1. In2Al3As3P2 [R3m], +0.5% biaxial strain in the (0001) plane: DFT (r2SCAN) lattice constant a 4.101 Å, lattice constant c 49.77 Å, density 4.104 g/cm³, mean distance to the nearest neighbour 2.440 Å, shortest distance from As to its first shell of neighbours 2.461 Å, longest distance from As to its first shell of neighbours 2.641 Å